Simulation summary

Hf3ZrGe4 (Cm)
functional: PET-OMAD-S (machine-learned potential)
transverse acoustic velocity vT in polycrystalline form: 2.422 km/s
ΘD (elastic): 306.8 K